ordered Sn0.125Si0.375Ge0.5 [No. 38], under uniaxial strain of +2.4% in the [010] direction, other dimensions fixed by GFN1-xTB (tight binding) => energy relative to the unstrained cell 5.020 meV/atom, uniaxial stress, positive in tension 2.707 GPa
Ga2O3 [No. 160], lattice parameters set to Al2O3 values by PET-OMat-S+D3(BJ) (machine-learned potential) (remark: without LO-TO splitting) => top optical phonon 875 cm⁻¹ [measured: unstrained Ga2O3 (β, C2/m): highest zone-centre phonon 766.7 cm⁻¹ (298 K, Ag(10), highest Raman-active mode)]